Calculated properties

We ran MACE-MPA-0 (machine-learned potential) on Fe2Co4InAl (#166) and found that its elastic constant C44 is 74.10 GPa.
We ran SevenNet-l3i5 (machine-learned potential) on TiSiC2 (#186) and found that its elastic constant C44 is 41.31 GPa.
We ran PET-OMat-S (machine-learned potential) on PbSiS4 (#82) (remark: doubtful: it relaxed to a cell whose proportions differ from the given one's by over 8%) and found that its elastic constant C44 is 11.53 GPa.
When Ti (#225) is calculated with GGA-PBE, the elastic constant C44 is 57.06 GPa, the polycrystalline Poisson's ratio ν (Hill average) is 0.346, the longitudinal wave speed cL in a polycrystal is 5.829 km s⁻¹, the transverse wave speed cT in a polycrystalline solid is 2.828 km s⁻¹ and the Debye temperature from elastic constants is 365.5 K. As measured, Ti (P63/mmc) has a longitudinal speed of sound of 6100 m/s, or 6.1 km/s (298 K), a transverse speed of sound of 3.12 km/s and a Debye temperature of 420 K (low-temperature value). As measured, Ti (α hcp, P63/mmc) has a Poisson's ratio of 0.32.
When fluorite-type PtGa2 (#225) is calculated with GGA-PBE, the elastic constant C44 is 27.29 GPa.
When Ag2InSn (#187) is calculated with PET-MAD-S 1.6 (machine-learned potential), the elastic constant C44 is 6.26 GPa, the polycrystalline Poisson's ratio ν (Hill average) is 0.429, the longitudinal wave speed cL in a polycrystal is 2.879 km s⁻¹, the transverse wave speed cT in a polycrystalline solid is 1.012 km s⁻¹ and the Debye temperature from elastic constants is 123.5 K.
We ran GGA-PBEsol on AuZn3 (#221) and found that its elastic constant C44 is 25.59 GPa, its polycrystalline Poisson's ratio ν (Hill average) is 0.402, its longitudinal wave speed cL in a polycrystal is 3.681 km s⁻¹, its transverse wave speed cT in a polycrystalline solid is 1.490 km s⁻¹ and its Debye temperature from elastic constants is 205.5 K.
When BaGaBO3F2 (#190) is calculated with SevenNet-0 (machine-learned potential), the elastic constant C44 is 27.64 GPa.
We ran PET-OMat-S+D3(BJ) (machine-learned potential) on CsNaPb2Cl6 (#123) and found that its elastic constant C44 is 5.67 GPa, its polycrystalline Poisson's ratio ν (Hill average) is 0.286, its longitudinal wave speed cL in a polycrystal is 3.098 km s⁻¹, its transverse wave speed cT in a polycrystalline solid is 1.696 km s⁻¹ and its Debye temperature from elastic constants is 169.0 K.
We ran PET-MAD-S 1.6 (machine-learned potential) on RbGaF4 (#119) (at the lattice parameters of CsGaF4) and found that its elastic constant C44 is 1.13 GPa and its polycrystalline Poisson's ratio ν (Hill average) is 0.354.
When MgCdHgTe3 (#156) is calculated with PET-OMAD-S (machine-learned potential), the elastic constant C44 is 7.80 GPa, the polycrystalline Poisson's ratio ν (Hill average) is 0.380, the longitudinal wave speed cL in a polycrystal is 2.937 km s⁻¹, the transverse wave speed cT in a polycrystalline solid is 1.291 km s⁻¹ and the Debye temperature from elastic constants is 133.8 K.
When WSiC2 (#156) is calculated with SevenNet-0 (machine-learned potential), the elastic constant C44 is 8.65 GPa.